DFT results

Calculations on MnSbO2I (space group P2_1/m, no. 11) with DFT (r2SCAN) (remark: not the ground state) yield an E_form of -1.39 eV per atom.